DFT results

Ba₄SeO₃ (Pm3̄m) by DFT-PBEsol (remark: doubtful: the cell and its end members may not have kept one structure) -> energy relative to the composition-weighted average of BaO and BaSe in their Fm3̄m forms 291.8 meV atom⁻¹
Ba2SeO (P4/mmm) by DFT-PBEsol (remark: doubtful: the cell and its end members may not have kept one structure) -> energy relative to the composition-weighted average of BaO and BaSe in their Fm3̄m forms 314 meV atom⁻¹